formula, space group, case, theory, calculated occupied-unoccupied gap [eV]
As3Ga4In2P3, "P1, no. 1", "neutral arsenic on the indium site (next to 2 As and 2 P), 24-atom cell", MS2, 0.039